Compound	Space group	Theory	Distance to the next valence band [eV]
GaCa3P3	Pnma, No. 62	r2SCAN meta-GGA	0.02